First-principles data

Calculations on tetragonal scheelite BiVO4 (I41/a) (-1% uniaxial strain along [001]) with r²SCAN yield a m_h* (harmonic average over directions) of 1.144 m_0, an energy difference ΔE with respect to the unstrained lattice of 0.508 meV atom⁻¹ and an axial stress under uniaxial loading (tensile positive) of -1.282 GPa.
Calculations on ScGa2InN4 (Pmm2) with HSE06 yield a computed energy gap of 2.4 eV.
With PBEsol+DMFT, we obtain for V5S2Se4Te4 (P3m1) (fixed Sn5S2Se4Te4 cell) a computed energy gap of 0.0 eV.
Calculations on SrAg2SnS3Se (P1) (under uniaxial strain of +0.75% in the [010] direction) with PBEsol yield an energy difference ΔE with respect to the unstrained lattice of 0.120 meV atom⁻¹ and an axial stress under uniaxial loading (tensile positive) of 0.244 GPa.